When substitutional Au on the Si site in β-silicon nitride (most stable geometry for each charge state) is calculated with DD-r²SCAN (remark: the supercell may bias an open shell's anisotropy; not checked against measurements), the minimum principal component of the elastic dipole tensor, charge state -2, Fermi level at the valence band maximum (positive for expansion) is 15.0 eV, the intermediate principal value of the elastic dipole tensor (positive = expansive) for charge state -2, Fermi level at the VBM is 28.6 eV and the largest elastic dipole eigenvalue at charge -2, Fermi energy at the valence-band maximum (positive if the lattice expands) is 31.4 eV.
We ran DLPNO-CCSD(T)/CBS//B3LYP-D4 plus ωB97M-V/SMD solvation on the aqueous oxidation of the Si-H bond of Si(SiH3)(OH)2-H (a cluster model of silicon) by H2O2 (3 further explicit waters, etchant at 1 mol/L, multistep oxidation) (remark: this method missed its lab check; the change with temperature is unreliable) and found that its common logarithm of the transition-state theory (TST) rate per bond per second in 1 molar etchant at 80 °C is -6.8.
When the reaction Zn(TMEDA)* + 2 F* → Zn vacancy + ZnF2(TMEDA)(g) (TMEDA = tetramethylethylenediamine) at a top Zn atom (originally bonded to 5 F) on ZnF2(110) (1.65 nm² cell) is calculated with ωB97M-V//r²SCAN+rVV10 (remark: not checked against measurements), the E_des of the etch product is 4.66 eV.
When wurtzite AlN with Ca on 12.5% of the cation sites and Ti on 12.5% of the cation sites (stress-free, one quasi-random Al36Ca6Ti6N48 cell, single domain) is calculated with r²SCAN+rVV10, the frozen-ion piezoelectric constant e33 is -0.53 C m⁻², the piezoelectric tensor component e33, internal-displacement contribution is 2.21 C m⁻² and the elastic constant C33 without internal-strain relaxation is 399 GPa.
When gaseous AlCl(PH3) (name: chloro(phosphine)aluminium) is calculated with ωB97M-V//ωB97X-D3(BJ), the Al 3p character of the excess-electron orbital in the relaxed anion is 64 %, the H 1s character of the excess-electron orbital in the relaxed anion is 14 %, the P 3p character of the excess-electron orbital in the relaxed anion is 11 %, the excess-electron MO fraction outside the free atoms' occupied AO shells (optimized anion) is 8 % and the root-mean-square (RMS) radius of the orbital occupied by the extra electron in the geometry-optimized anion is 2.5 angstrom.
We ran transition-state theory on r²SCAN+rVV10 on H2 adsorbed on amorphous SiO2 with 4.1 OH per nm², carrying the product of O-H* + RuCp2 → O-Ru(C5H5)* + CpH (1.45 nm² cell, gas at 10 Pa) (remark: not checked against measurements; one patch of a glass that a learned potential made; the precursor's own reaction is doubtful; the slab has a lower form) and found that its log10 of the equilibrium fractional coverage by the intact molecule at 250 °C, ignoring reactions is -7.2.
When the reaction Ru(EtCp)(dmpd) → Ru(dmpd)* + EtCp* (Ru(EtCp)(dmpd) = (2,4-dimethylpentadienyl)(ethylcyclopentadienyl)ruthenium) at a full inhibitor layer of trimethoxy(propyl)silane (bound by Si(nPr)(OMe)3 → SiC5H13O2* + CH3O*; 1.7 per nm²) on pristine TiN(100) (1.78 nm² supercell) is calculated with r²SCAN+rVV10 (remark: not checked against measurements; from a constrained structure, not a true saddle; its electronic state is in doubt), the transition-state energy relative to the adsorbed state is 3.26 eV.
We ran HSE06 ΔSCF on an In atom (bonded to 2 O at 2.02 to 2.17 Å and 2 As at 2.65 to 2.69 Å; 0.5 Å into the InAs from the interface) in a stack of HfO2/In-terminated InAs(001) (remark: atoms' shifts narrowly missed their lab check; one small model of the interface) and found that its In 3d binding energy shift relative to the average inside the InAs layer is 0.11 eV.